Simulation summary

Eu2O5Ti [Pnma] | DFT-r2SCAN | spin splitting between the valence band edges 0.89 eV | spin splitting between the conduction band edges 2.73 eV